calcium zinc oxide CaZn7O8 (space group P3m1, no. 156), +2.25% biaxial strain in the (10-10) plane | HSE | calculated lowest direct bandgap: 2.680 eV
MgAg2SnTe4 (space group I-42m) | GGA-PBEsol (remark: without LO-TO splitting) | maximum zone-center phonon frequency (no LO-TO splitting): 246 1/cm
intermetallic FeIr3Al2 (space group P-3m1, no. 164) | GGA-PBEsol | cell volume per atom: 13.3 Å3/atom
Mg3Au2Cu (space group Cmmm), on the lattice of Mg3Ir2Cu | HSE (remark: without LO-TO splitting) | maximum zone-center phonon frequency (no LO-TO splitting): 344 1/cm
rock-salt strontium oxide | HSE06+BSE | n(589 nm) with excitonic effects: 2.077 [measured: refractive index 1.856 (rock-salt, at 656 nm)]
dicobalt silicide (space group Fm-3m, no. 225), +2% biaxial strain in the (001) plane | r²SCAN (remark: without LO-TO splitting) | maximum zone-center phonon frequency (no LO-TO splitting): 419 1/cm
Br2Cl2Rb2Zn (space group I4/mmm, no. 139) | LDA+U | hole effective mass (harmonic mean over directions): 1.833 m_e
AgHg2InTe4 (space group I-42m) | revM11 | calculated VBM–CBM gap: 4.05 eV
actinium gallium fluoride AcGaF6 (space group R-3m, no. 166), at 8 GPa | HSE | calculated VBM–CBM gap: 9.04 eV
MoRu2Co (space group P4/mmm) | PET-OMat-S (machine-learned potential) | cell volume per atom: 13.4 Å3/atom
HNaSeZn (space group R-3m, no. 166) | r²SCAN | ΔEf: -0.71 eV/atom
molybdenum ruthenium silicide MoRu3Si4 (space group R3, no. 146) | SevenNet-l3i5 (machine-learned potential) | lowest optical-branch frequency at the BZ center (negative for an imaginary mode): 102.5 1/cm